| compound | space group | system | functional | result |
|---|---|---|---|---|
| TiF₆ | C2/m | - | r²SCAN+rVV10 | magnetic moment per atom 0.29 μB/atom |
| CoTa₂F₁₂·2H₂O | P1 | - | r²SCAN+rVV10 | cell volume per atom 12.7 Å³/atom |
| Y3InSe6 | Cmc21 | - | r2SCAN meta-GGA | r2SCAN high-frequency relative permittivity 7.12 |
| CaSnTe₂ | Cmcm | - | HSE06+D3 | computed band gap 0.30 eV |
| CdMn₃Te₄ | P4̄3m | - | r²SCAN+rVV10 | magnetic moment per atom 0.00 μB/atom |
| Re₂Pt₄N | P6₃/mmc | - | r2SCAN meta-GGA | shear modulus μ 99 GPa; Young's modulus 269 GPa |
| MgNb₂O₆ | P3̄ | (0001) face | r2SCAN meta-GGA | specific surface energy 0.61 J/m^2 |
| Hf(CN₂)Cl₂ | Cmmm | - | r2SCAN meta-GGA | formation energy from the elements -1.14 eV per atom |
| Ti₂PdSn | I4/mmm | - | r2SCAN meta-GGA | cell volume per atom 17.2 Å³/atom |
| K₁₅N₁₆O₁₆ClF₃₂ | P1 | - | r²SCANh | cell volume per atom 15.9 Å³/atom |
| HfZrSi2O8 | I-4m2 | - | r2SCAN meta-GGA | calculated density 5.78 g cm⁻³; formation energy with respect to competing phases 0 meV per atom; atomization energy per atom 7.11 eV per atom |
| Sc₂Ti₅MoN₈ | C2/m | - | r2SCAN meta-GGA | cell volume per atom 9.9 Å³/atom |